Within r2SCAN on HSE06 geometries, a nitrogen vacancy defect paired with hafnium replacing aluminum in wurtzite aluminium nitride (space group P63mc, hexagonal) (charge 0, spin 1, about Cs symmetry, nucleus: Al with 4 N at 1.87 to 1.90 Å, 5.31 Å from the atom with the most spin, mean of 2 alike) (remark: the isotropic part lacks core polarization) is found to have an a_iso(²⁷Al) of 11.8 MHz and an axial part b of the aluminum-27 hyperfine interaction (A∥ = A_iso + 2b) of 0.95 MHz.